Simulation summary

Hf2AuC in Cmcm | DFT-r2SCAN | absorption of a small sphere in water (400 to 700 nm): 16 μm²/μm³ | absorption of a small sphere in water (700 to 1350 nm): 6.8 μm²/μm³
K3Er2YSe6 in C2/m | r2SCAN+rVV10 | nearest neighbours (Er–Se): 2.85 Å | nearest neighbours (Y–Se): 2.87 Å | nearest neighbours (K–Se): 3.25 Å